According to PBEsol on HSE06 bands + spin-orbit coupling, KNaLiAs (space group R3m) has an electron mobility (directional average, 300 K) of 468.8 cm2/V·s, a μ<sub>n</sub> (⊥ c, T = 300 K) of 506.5 cm2/V·s, an electron mobility along the c axis at room temperature of 393.3 cm2/V·s, a hole mobility μ<sub>h</sub> at room temperature (averaged over directions) of 22.01 cm2/V·s, a μ<sub>h</sub> in the basal plane at room temperature of 32.57 cm2/V·s and a hole drift mobility μ<sub>p</sub> (∥ c, T = 300 K) of 0.899 cm2/V·s.
At the r²SCAN level, ZrTiGe (space group I4/mmm) shows a calculated energy gap of 0.00 eV.
At the PET-OMat-S (machine-learned potential) level, HfTiMnRu (space group P4mm) shows an E<sub>form</sub> of -0.49 eV per atom.
According to HSEsol, Si<sub>5</sub>C (space group P-6m2) ([1-100] axis strained uniaxially by -2%) has a calculated energy gap of 0.00 eV.
According to HSE12s, Cu2O (space group Pn-3m) (+0.75% uniaxial strain along [111]) has a calculated E<sub>g</sub>^dir of 2.288 eV. Measurements on unstrained Cu2O (cuprite, Pn-3m) find a band gap of 2.2 eV.
At the r²SCAN level, La<sub>2</sub>Ru<sub>2</sub>GeSi (space group P4mm) (at a pressure of 6 GPa) shows a lattice parameter along the a axis of 4.232 Å, a c-axis length of 6.833 Å, a density of 7.879 g/cm^3, a mean nearest-neighbour (NN) spacing of 2.635 Å, a min. Ge–1NN distance of 2.487 Å and a longest center-to-vertex distance in the Ge coordination polyhedron of 2.487 Å.
At the LAK level, ordered In<sub>0.2</sub>Al<sub>0.8</sub>P (space group I-4) shows an E<sub>form</sub> of -0.70 eV per atom.
At the evGW@r2SCAN level, LiAlTe<sub>2</sub> (space group I4/mcm) shows a calculated E<sub>g</sub>^dir of 2.326 eV.
At the r2SCAN+SOC level, AuInSn (space group P4/nmm) shows a cell volume per atom of 23.0 Å^3/atom.
At the rSCAN level, BaPtGa (space group P-6m2) shows an electronic density of states near the Fermi level (within about 0.2 eV) of 0.742 states/eV per atom and a mean carrier speed at the Fermi energy of 4.473 10⁵ m/s.
According to GGA-PBEsol, BaPbF<sub>6</sub> (space group R-3) (strained +2.25% in shear between [1-100] and [0001]) has an E<sub>strained</sub> − E<sub>unstrained</sub> of 0.347 meV per atom and a shearing stress of 0.330 GPa.
According to vdW-DF-C09, ordered WSe<sub>1.5</sub>Te<sub>0.5</sub> (space group Imm2) has an effective mass of electrons of 0.48 m₀.